r2SCAN gives Hg₂Na₃ (space group P4₂/mnm) a bulk resistivity times mean free path along the axis where the product is largest of 35.2 ×10⁻¹⁶ Ω m².